Simulation summary

optB88-vdW//rev-vdW-DF2 run on elementary step CH3CH2CH2C* + * → CH3CH2CHC* + H* on Ru(0001) (remark: not checked against measurements) finished: surface reaction energy ΔE, each adsorbate in its own cell = -0.17 eV